{"compound": "Σ9 (114)[1-10] symmetric tilt grain boundary in bcc Ta", "method": "r2SCAN", "remark": "may include another fault beside the boundary; may depend on the cell's size", "nearest-neighbour Ta–Ta spacing (minimum) [Å]": 2.65}